r2SCAN+rVV10 predicts that the etch step (*Ge)(*GeH)2GeCl + H2O(g) → (*Ge)(*GeH)GeCl(OH) + *GeH2 (H2O breaking the Ge-Ge chain bond) on H-terminated Ge(110) (one H per surface Ge atom) (cell area 1.36 nm²) (remark: not checked against measurements) has an initial-state adsorption energy Ead (negative for binding) of -0.24 eV and a reaction energy from separated reactants to product of 1.20 eV.

HSE06-D3(BJ)//r2SCAN+rVV10 predicts that the reaction Zn-O-H* + InMe3 → Zn-O-InMe2* + CH4 (next cycle's ligand exchange; following O-H* + ZnMe2 → O-ZnMe* + CH4 and then O-ZnMe* + H2O → O-Zn(OH)* + CH4; the grafted Zn is bonded to one O and one OH of the surface) on α-cristobalite SiO2(101) slab with 4.9 single Si–OH groups per square nanometer of surface (cell area 1.63 nm²) (remark: not checked against measurements) has a reactant Ead (negative for exothermic adsorption) of -1.09 eV.

r2SCAN+rVV10 predicts that the etch step (*C)3SiH + H2O2(g) → (*C)2SiH(OH) + *C(OH) (H2O2 breaking the Si-C back bond) on H-terminated 4H-SiC(0001) (one H per surface Si atom) (cell area 0.98 nm²) (remark: not checked against measurements; on the hexagonally stacked one of this polytype's two terraces) has an initial-state adsorption energy Ead (negative for binding) of -0.17 eV.

RPBE//r2SCAN+rVV10 predicts that the reaction Si-H* + CoCp2 → Si-C5H5* + CoH(C5H5) (ligand's swap with surface hydrogen) on H-passivated Si(100)-(2×1), each dimer atom bonded to one H (1.18 nm² supercell) (remark: not checked against measurements) has a pre-reaction adsorption energy, negative when bound of 0.27 eV, an energy of reaction between isolated reactants and isolated products of 2.28 eV, an energy of reaction from isolated reactants to isolated products, at the best site identified of 2.34 eV, an energy of reaction from isolated reactants to adsorbed products, before any product desorbs of 1.44 eV and an energy of desorption of the gaseous product of 0.84 eV.

RPBE//r2SCAN+rVV10 predicts that the reaction N-H* + Zr(OMe)4 → N-Zr(OMe)3* + MeOH (first ligand exchange) on β-Si3N4(0001) slab with 6.0 NH2 and 6.0 NH surface sites per nm² (cell area 1.50 nm²) (remark: not checked against measurements) has a reactant Ead (negative for exothermic adsorption) of 0.16 eV, an E(separated products) − E(separated reactants) of 1.03 eV, an energy of reaction ΔEr at the most favourable site studied (reactants and products both separated) of 1.15 eV, an E(adsorbed products before desorption) − E(separated reactants) of 0.72 eV and a volatile by-product desorption energy of 0.31 eV.

RPBE//r2SCAN+rVV10 predicts that the ligand transfer F* + Si(CH3)4 → CH3* + SiF(CH3)3, which hands CH3 to a top Y atom (originally bonded to 3 O and 3 F) on F-terminated bixbyite Y2O3(111) (3.1 F nm⁻²) (1.94 nm² supercell) (remark: not checked against measurements; the reagent may bind far more strongly at the surface's O) has a binding energy of the reactant on the surface before reaction (negative if bound) of 0.24 eV.

RPBE//r2SCAN+rVV10 gives the reaction O-H* + SiH2(NMe2)2 → O-SiH2(NMe2)* + HNMe2 (first ligand exchange) on hydroxylated α-Al2O3(0001), with 15.3 bridging OH per nm² (1.37 nm² cell) (remark: not checked against measurements) a reactant Ead (negative for exothermic adsorption) of 0.62 eV, an E(separated products) − E(separated reactants) of 0.13 eV, an energy of reaction ΔEr at the most favourable site studied (reactants and products both separated) of -0.20 eV, an E(adsorbed products before desorption) − E(separated reactants) of 0.18 eV and a volatile by-product desorption energy of -0.05 eV.

HSE06-D3(BJ)//r2SCAN+rVV10 predicts that the etch step HF(g) → F (on 1 In) + H (on 1 O) (HF splitting its H-F bond, starting over In and O) on F-terminated bixbyite In2O3(111) (10.1 F nm⁻²) (1.78 nm² supercell) (remark: not checked against measurements; the surface has many forms, and lower ones may exist) has a binding energy of the reactant on the surface before reaction (negative if bound) of -1.00 eV and a reaction energy from the separated reactants to the product of -0.49 eV.

ωB97M-V//r2SCAN+rVV10 gives the etch step HBr(g) → Br (on 1 Ti) + H (on 1 O), with the surface's Ti-F formed (HBr splitting its H-Br bond, starting over Ti and O) on anatase TiO2(001) after fluorination to 4.7 terminal F per nm² (1.28 nm² supercell) (remark: not checked against measurements) a binding energy of the reactant on the surface before reaction (negative if bound) of -0.32 eV and a reaction energy from the separated reactants to the product of -0.74 eV.

HSE06-D3(BJ)//r2SCAN+rVV10 gives the etch step *NH + HI(g) → I (on 1 Ga) + *NH-H (HI splitting its H-I bond) on F/H-terminated GaN(10-10) (one F per surface Ga, one H per surface N) (cell area 0.99 nm²) (remark: not checked against measurements) an initial-state adsorption energy Ead (negative for binding) of -0.55 eV and a reaction energy from separated reactants to product of 0.80 eV.